## rhombohedral gold palladium tin antimonide (AuPd2Sn2Sb) (#166)
PET-OMAD-S (machine-learned potential) results
volume per atom: 21.3 A^3/atom

## rhombohedral scandium silver telluride (ScAgTe2) (#160)
TASK results
calculated bandgap: 0.96 eV